DFT results

PBEsol at r2SCAN's lattice gives N on O's site next to a vacancy of O in alpha-Al2O3 in R-3c (charge -1, C1 symmetry) an average distance between the defect N atom and 4 neighboring Al atoms of 1.858 angstrom.